DFT results

Task: estimate the DFT-r2SCAN result for Ga2ZnY3 (P4/mmm).
Answer: shortest Y–Ga distance 3.07 Å and shortest Y–Zn distance 3.07 Å

Task: estimate the r2SCAN+rVV10 result for U3CeTl4S12 (Im-3m).
Answer: shortest U–S distance 2.52 Å, shortest Ce–S distance 2.66 Å and shortest Tl–S distance 3.66 Å

Task: estimate the DFT-r2SCAN result for ordered Zr0.5Ti2.5Nb (Fmm2).
Answer: shortest Ti–Nb distance 2.81 Å, dNN(Ti–Ti) 2.84 Å and shortest Zr–Ti distance 2.84 Å

Q: What does r2SCAN+rVV10 give for Bi3Se4 (C2/m)?
A: The shortest Bi–Se distance is 2.86 Å.

Task: estimate the DFT-r2SCAN result for Bi2Si2O7 (C2/m).
Answer: shortest Si–O distance 1.62 Å and shortest Bi–O distance 2.29 Å

Q: What does DFT-r2SCAN give for Ir4Ru4Fe (I4/mmm)?
A: The dNN(Ru–Ru) is 2.61 Å, the dNN(Ir–Ir) is 2.67 Å and the shortest Fe–Ir distance is 2.69 Å.

Task: estimate the DFT-r2SCAN result for La3Zn2Al3 (Cmcm).
Answer: shortest Zn–Al distance 2.68 Å, shortest La–Zn distance 3.19 Å and shortest La–Al distance 3.20 Å

Task: estimate the r2SCAN+U result for MnF3 (P21/c).
Answer: shortest Mn–F distance 1.83 Å

Task: estimate the r2SCAN+rVV10 result for VHg2CsBr8 (P-1).
Answer: shortest V–Br distance 2.48 Å, shortest Hg–Br distance 2.56 Å and shortest Cs–Br distance 3.54 Å

Q: What does r2SCAN+rVV10 give for PuK4O4 (P-1)?
A: The shortest Pu–O distance is 1.96 Å and the shortest K–O distance is 2.60 Å.

Task: estimate the DFT-r2SCAN result for RuSbTe (Pmn21).
Answer: shortest Ru–Sb distance 2.61 Å and shortest Ru–Te distance 2.63 Å

Q: What does r2SCAN+U give for BiMn2InO6 (R3)?
A: The shortest Mn–O distance is 1.91 Å, the shortest In–O distance is 2.16 Å and the shortest Bi–O distance is 2.36 Å.